First-principles data

Within DFT-PBEsol, La2InBi5 in Cmmm, no. 65 is found to have an average DOS within approximately ±0.4 eV of the Fermi level of 0.591 states/eV per atom.

Within r2SCAN+SOC, V substituting for Ti (14-fold site) in Ti10Sn7 in P-31m (1 in 20) is found to have an average DOS within approximately ±0.4 eV of the Fermi level of 0.792 states/eV per atom.

Within DFT (LDA), Hf2MoPt in Fm-3m, no. 225 is found to have an average DOS within approximately ±0.4 eV of the Fermi level of 0.429 states/eV per atom.

Within hybrid DFT (HSE06), the neutral Si vacancy (site 4 of 7) in ordered Sn0.5Si3.5C in Cm, no. 8 (30-atom host supercell) (remark: doubtful: a missing or small moment may come from starting with too little spin, or none) is found to have an average DOS within approximately ±0.4 eV of the Fermi level of 0.158 states/eV per atom.

An In substitutional on Ti in δ′-Ti2N in I41/amd, no. 141 (1 out of 20) was studied in HSE12s, where its average DOS within approximately ±0.4 eV of the Fermi level equals 0.371 states/eV per atom.

Within DFT (r2SCAN), Cd substituting for Bi in Gd6FeBi2 in P-62m (1 in 6) is found to have an average DOS within approximately ±0.4 eV of the Fermi level of 0.758 states/eV per atom, a spin polarization around the Fermi energy of 7.54 %, a net spin magnetisation per cell of 145.4 Bohr magnetons and a maximum site-projected spin moment of 7.580 Bohr magnetons.

Within HSEsol, Al8Si in I4/mmm, no. 139 is found to have an average DOS within approximately ±0.4 eV of the Fermi level of 0.363 states/eV per atom.

A Pb substitutional on Pt in 1T-PtSe2 in P-3m1, no. 164 (1 out of 9) was studied in r2SCAN+rVV10, where its average DOS within approximately ±0.4 eV of the Fermi level equals 0.130 states/eV per atom.